crystal & case & method & remark & charge state stable throughout the band gap of In$_{0.5}$Ga$_{0.5}$As [e] \\
\hline
S on As's site with added H near the interface of Al2O3 on As-terminated In0.5Ga0.5As(001) & 4.0 Å into the In0.5Ga0.5As from interface 1, the upper As-terminated (001) face of In0.5Ga0.5As against Al2O3 & r2SCAN & one site in one model; shallow levels aren't counted & 0.00 \\